1. SiOCH, modeled as methylated amorphous SiO₂ with 2.8 Si-CH₃ and 1.4 OH per nm², reaction O-H* + Mo(cht)(CO)3 → O-Mo(CO)3(cht·H)* (Mo(cht)(CO)3 = tricarbonyl(cycloheptatriene)molybdenum), supercell area of 1.45 nm²: optB88-vdW//r2SCAN+rVV10 (remark: r2SCAN+rVV10 missed its lab check on barriers; a lower path may exist; a structure isn't fully relaxed; one patch of a glass that a learned potential made; the slab may have a lower form) activation barrier (from the adsorbed state) 0.88 eV, transition-state energy (relative to the separated reactants) -0.12 eV
2. Si(100)-2×1 with the dangling bond of every dimer atom saturated by one H, etch step (*Si)2(*SiH)SiH + HCl(g) → (*Si)2SiHCl + *SiH2 (HCl breaking the Si-Si dimer bond; biaxially strained by +2%), in-plane cell area of 1.23 nm²: rev-vdW-DF2//r2SCAN+rVV10 (remark: r2SCAN+rVV10 missed its lab check on barriers) activation barrier (from the adsorbed state) 1.19 eV, transition-state energy (relative to the separated reactants) 1.05 eV, reverse barrier 2.00 eV, overall barrier (largest rise from any state to a later one) 1.19 eV